DFT results

formula & symmetry & method & result \\
\hline
RaPd3 & R-3m & r2SCAN & theoretical density 10.68 g/cm3; signed distance to the hull of all other phases (positive above) -1 meV per atom; cohesive energy per atom 3.84 eV per atom; total DOS at the Fermi energy 0.69 per eV per atom \\
PbTaF7 & C2/c & r2SCAN & theoretical density 5.51 g/cm3; cohesive energy per atom 5.08 eV per atom \\